DFT results

Compound  Symmetry  Case  Theory  Remark  Result
NiAs-type ScTe  -  Bi substituting for Sc, sublattice concentration 1/18  BEEF-vdW  -  density of electronic states g(E) within roughly 0.4 eV on either side of the Fermi level 0.870 states/eV per atom
AlGa7As8  Cmm2  C substituting for As (site 1 of 4), sublattice concentration 1/16  r2SCAN+rVV10  doubtful  energy of substitution 2.53 eV
MoW2Nb2Ta  -  (100) film, ~10 Å thick, indexed on the ordered crystal's axes, outermost Mo replaced by Ti  EV93  -  density of electronic states g(E) within roughly 0.2 eV on either side of the Fermi level 1.207 states/eV per atom
ZnMg4CdO6  Cm  -  DFT-PBEsol  -  effective mass of electrons 0.29 m_0
Fr2RbSb  P63/mmc  (0001) surface, 18.0 Å film  DFT-r2SCAN  -  surface energy γ 0.12 J/m²
Hf3SSe3Te2  P3m1  neutral S vacancy, 36-atom cell, from the pure elements  r2SCAN+D3(BJ)  -  E_f 5.00 eV
Pt2La2Ca  P4/mbm  (100)-oriented surface, 11.9 Å slab  DFT-r2SCAN  -  avg. NN distance rNN 2.921 angstrom; extent of the slab's atomic coordinates along the surface normal 10.55 angstrom; minimum nearest-neighbour distance 2.852 angstrom
Sn2InCu  P4/mmm  (110)-oriented surface, 9.1 Å slab  HSEsol  -  theoretical E_gap 0.00 eV
AgIn8  I4/mmm  (101) surface, 8.2 Å film  HSE03  doubtful: the cells may differ in a second way, such as a distortion that only some of them made, so their differences needn't come from the stated change  work function 3.78 eV
ZrTi2VS8  P-1  -  DFT-PBEsol  -  density of electronic states g(E) within roughly 0.4 eV on either side of the Fermi level 0.403 states/eV per atom; spin polarization ratio near the Fermi energy 40.51 %; max. atomic spin moment ms 0.761 Bohr magnetons
AgCuNiSn  P21/m  (010) surface, 8.6 Å film  DFT-PBEsol  -  density of electronic states g(E) within roughly 0.2 eV on either side of the Fermi level 0.477 states/eV per atom
ScY2N3  Immm  (010)-oriented surface, 9.5 Å slab  DFT-PBEsol  -  E_vac − E_CBM 3.16 eV
CuPdYLa  F-43m  (110)-oriented surface, 10.0 Å slab  r2SCAN+SOC  -  work function 2.84 eV
Si3Te4  C2/m  -  DFT-r2SCAN  -  density 5.362 g/cc; avg. NN distance rNN 2.776 angstrom; lattice parameter along the a axis 15.27 angstrom; b-axis lattice constant 3.905 angstrom; lattice parameter c 6.926 angstrom; β angle of the conventional unit cell 116.9 °
Cs4Cl3Br  Pm-3m  neutral Cl vacancy, 32-atom simulation cell  r2SCAN+rVV10  -  theoretical width of the largest electronic gap close to EF 4.207 eV; theoretical occupied-unoccupied gap 0.447 eV
AlNi4V  C2/m  -  r2SCAN+rVV10  -  density of electronic states g(E) within roughly 0.4 eV on either side of the Fermi level 0.791 states/eV per atom
Zr8C4O  P-4m2  -  DFT (LDA)  -  density of electronic states g(E) within roughly 0.4 eV on either side of the Fermi level 0.546 states/eV per atom
Pb2SeTe  P4/nmm  (110) surface, 9.4 Å film  PET-OMat-S (machine-learned potential)  -  surface energy γ 0.17 J/m²
Mg2SrBaSi2  P4mm  neutral Si vacancy (site 2 of 2), 24-atom simulation cell  DFT-r2SCAN  -  density of electronic states g(E) within roughly 0.4 eV on either side of the Fermi level 0.349 states/eV per atom
Al  P4_132  (001)-oriented surface, 5.2 Å slab  DFT (LDA)  -  density of electronic states g(E) within roughly 0.2 eV on either side of the Fermi level 0.414 states/eV per atom
L12 Co3Ti  Pm-3m  (311)-oriented surface, 5.3 Å slab  r2SCAN+rVV10  doubtful  magnetic moment 0.92 μB per atom
Sn8Si7C  P1  Co substituting for Si (site 7 of 7), sublattice concentration 1/14  r2SCAN+SOC  -  density of electronic states g(E) within roughly 0.4 eV on either side of the Fermi level 0.216 states/eV per atom
Pd7In  Fm-3m  Pb substituting for In, 1 in 4  optB88-vdW  doubtful: it includes the strain energy of another functional's geometry  energy of substitution 1.18 eV
Al6Ni2RhPt3  I4mm  -  DFT-PBEsol  -  density of electronic states g(E) within roughly 0.4 eV on either side of the Fermi level 0.386 states/eV per atom; highest phonon frequency at q = 0 for the cell used in the calculation 359.5 cm⁻¹